DFT results

crystal & case & theory & remark & result \\
\hline
model 2 of the SiO2/Si(001) interface & regular Si-Si bond with added H and OH (charge 0; 0.6 Å into the Si from the interface; nearest its centre are Si at 0.7 Å, O at 1.3 Å and O at 1.4 Å) in a stack & PBEsol on HSE06 geometries & atoms' shifts narrowly missed their lab check; one small model of the interface & initial-state O 1s binding energy shift due to the defect, for a single atom 5.6 Å from the defect centre 0.12 eV; initial-state Si 2p binding energy shift due to the defect, for a single atom 6.0 Å from the defect centre -0.36 eV \\
4H-SiC with SiO2 films on its polar faces (model 3) & C dangling bond (backed by three Si) with added F (charge 0; at the interface at the C face (000-1) of 4H-SiC; nearest its centre are C at 0.7 Å, F at 0.7 Å and Si at 2.2 Å) in a stack & PBEsol on HSE06 geometries & atoms' shifts narrowly missed their lab check; one small model of the interface & initial-state O 1s binding energy shift due to the defect, for a single atom 3.3 Å from the defect centre -0.09 eV; initial-state O 1s binding energy shift due to the defect, for a single atom 3.4 Å from the defect centre -0.14 eV; initial-state C 1s binding energy shift due to the defect, for a single atom 3.6 Å from the defect centre 0.05 eV; average initial-state C 1s BE shift due to the defect for 2 atoms 3.7 Å from its center 0.08 eV \\
non-crystalline HfO2 layer over a non-crystalline SiO2 underlayer & interstitial H (charge +1; 1.7 Å into the amorphous SiO2 from the interface; nearest its centre are H at 0.0 Å, O at 1.0 Å and Si at 2.3 Å) in a stack & PBEsol on HSE06 geometries & atoms' shifts narrowly missed their lab check; one small model of the interface & initial-state O 1s binding energy shift due to the defect, for a single atom 1.0 Å from the defect centre 2.40 eV; initial-state Si 2p binding energy shift due to the defect, for a single atom 2.3 Å from the defect centre 0.91 eV; defect-induced ΔEB(O 1s) (initial state, one atom 2.3 Å from the defect center, lower of 2 distinct values there) 0.56 eV; defect-induced O 1s core-level binding energy shift (initial-state approximation, single atom at 2.3 Å from the defect centre, higher-valued of 2 groups there) 0.62 eV; initial-state O 1s binding energy shift due to the defect, for a single atom 2.7 Å from the defect centre 0.66 eV; initial-state Hf 4f binding energy shift due to the defect, for a single atom 2.8 Å from the defect centre 0.64 eV \\
dielectric stack of HfO2 on nitrided SiO2 on the (001) surface of silicon & Si dangling bond (backed by three Si) (charge -1; 0.5 Å into the Si from the Si/SiO2 interface at the channel's upper face; nearest its centre are Si at 0.0 Å, Si at 2.3 Å and Si at 2.3 Å) in a stack & PBEsol on HSE06 geometries & atoms' shifts narrowly missed their lab check; one small model of the interface & initial-state O 1s binding energy shift due to the defect, for a single atom 3.1 Å from the defect centre -1.28 eV; initial-state O 1s binding energy shift due to the defect, for a single atom 3.3 Å from the defect centre -0.76 eV; initial-state Si 2p binding energy shift due to the defect, for a single atom 3.5 Å from the defect centre -0.26 eV; initial-state Si 2p binding energy shift due to the defect, for a single atom 3.6 Å from the defect centre -0.09 eV; initial-state Si 2p binding energy shift due to the defect, for a single atom 3.7 Å from the defect centre -0.73 eV; initial-state O 1s binding energy shift due to the defect, for a single atom 3.7 Å from the defect centre -0.36 eV \\